{"compound": "monoclinic HfO2", "space_group": "P2_1/c", "system": "aluminum-copper pair (Al_Hf–Cu_i), charge +3, spin 1/2, about C1 symmetry, nucleus: O with 3 Hf at 2.05 to 2.14 Å, 2.53 Å from the atom with the most spin", "method": "DFT-HSE06", "smallest-magnitude principal value of the ¹⁷O hyperfine tensor [MHz]": 0.52, "principal component of A(¹⁷O) with the second-largest magnitude [MHz]": 1.02, "¹⁷O HFC principal value A_ii (greatest in magnitude) [MHz]": -60.3, "core spin-polarisation contribution to A_iso(¹⁷O) [MHz]": 17.2}
{"compound": "3C-SiC", "space_group": "F-43m", "system": "rhodium atom occupying a silicon lattice site (Rh_Si), 3C polytype, charge 0, spin 1/2, about C3v symmetry, nucleus: Rh with 4 C at 1.99 to 2.03 Å, part of the defect and with the most spin", "method": "DD-PBE0 on HSE06 geometries", "N↑ − N↓ in the atom's Voronoi cell [electrons]": 0.290}